Simulation summary

Cs2GeP2 (space group Ibam, No. 72), neutral Cs interstitial, 30-atom cell by DFT-r2SCAN → maximum host-atom displacement 0.728 Å
Pt2Zr2Mg (space group P4/mbm, No. 127), neutral H at an interstitial site, 30-atom cell by DFT-r2SCAN → maximum host-atom displacement 0.236 Å
In3Ni3Mg2 (space group P63/mcm, No. 193), neutral Mg interstitial, 32-atom cell by DFT-r2SCAN → maximum host-atom displacement 0.520 Å
SnPb2MgTe4 (space group P2/m, No. 10), neutral Mg interstitial, 32-atom cell by DFT-r2SCAN → maximum host-atom displacement 0.534 Å